DFT results

GeSi2 (space group I-4m2), -1.2% uniaxial strain along [001] / DFT (PBEsol) / strain energy per atom: 1.038 meV/atom / uniaxial stress (tension positive): -1.311 GPa